Simulation summary

single Pd atom on suspended graphene with a hexavacancy (one C6 ring missing) whose 6 rim atoms are each saturated with one F
functional: r2SCAN+rVV10
remark: not checked against measurements
through-sheet diffusion barrier from where the atom lands: 1.98 eV

gas-phase formation of ScCl<sub>2</sub>I and AlClI<sub>2</sub> from ScCl<sub>3</sub> and AlI<sub>3</sub> via ligand exchange
functional: PBE0-D3(BJ)//ωB97X-D3(BJ)
remark: not checked against measurements
molar reaction enthalpy Δ<sub>r</sub>H at T = 298 K: 2.9 kJ mol⁻¹

a 4-layer stack of MoS2 in AbA BcB CbC BcB stacking, sites lettered from the bottom, anions in capitals
functional: rev-vdW-DF2 with spin-orbit coupling
remark: not checked against measurements
average electrostatic potential at the atoms of layer 2 relative to those of layer 1 (layers numbered from the bottom): -52.9 mV
average electrostatic potential at the atoms of layer 3 relative to those of layer 2 (layers numbered from the bottom): -1.6 mV
average electrostatic potential at the atoms of layer 4 relative to those of layer 3 (layers numbered from the bottom): -8.7 mV

gas-phase dissociative ionization e⁻ + ZrCpBr3 → ZrCpBr2⁺ + Br + 2 e⁻
functional: B2GP-PLYP-D3(BJ)//ωB97X-D3(BJ)
remark: not checked against measurements
0 K thermochemical threshold energy: 10.96 eV

the reaction SiHCH2CHCH2* → SiCH2CHCH2* + H* on Co/Si-terminated CoSi2(110)
functional: rev-vdW-DF2
remark: the saddle has no imaginary mode on a rigid slab
Si–H distance in the transition state, breaking bond: 2.08 Å
net atomic Bader charges summed over the adsorbate in the transition state: 0.09 e
ZPVE correction to the forward barrier height: -0.07 eV

single Cu adatom at an Sb-substituted A-type step of Cu(111), with every second edge atom replaced by Sb
functional: r2SCAN+rVV10
remark: this method missed its lab check on metal adatoms; the added element's arrangement is assumed; one such structure, met by chance
E<sub>ads</sub> (free-atom reference) after it has entered or rearranged the surface: -3.942 eV

gas-phase reaction Fe(iPr-amd)2 + H2O → Fe(OH)(iPr-amd) + HiPr-amd, iPr-amd: N,N'-diisopropylacetamidinato
functional: PBE0-D3(BJ)
remark: not checked against measurements
ΔH(298 K) of reaction: 46.2 kJ mol⁻¹
ΔS<sub>rxn</sub> at 298 K and 1 bar: 67 J/(mol K)

CsCl-type NiAl(110) under a thin melt-quenched SiO2 layer, layer of 39 atoms per nm², mean of 2 samples, 93 Å² surface cell
functional: LAK + Boltzmann transport
remark: the same calculation in r2SCAN missed its lab check on pure metals; a learned potential made the layer
surface diffuseness 1 − p (0 = fully specular): 0.615
one surface's contribution to (ρ − ρ<sub>0</sub>)d in a thick film, averaged over all current directions: 8.56 μΩ cm nm
(ρ<sub>film</sub> − ρ<sub>0</sub>)·t/2 for a thick film with two identical surfaces, j ∥ [001]: 6.51 μΩ cm nm
(ρ<sub>film</sub> − ρ<sub>0</sub>)·t/2 for a thick film with two identical surfaces, j ∥ [1-10]: 10.61 μΩ cm nm